First-principles data

Calculations on Cs2AgAs (Cmcm) with r2SCAN yield a maximum distance from Ag to its first-shell neighbors of 2.541 Å.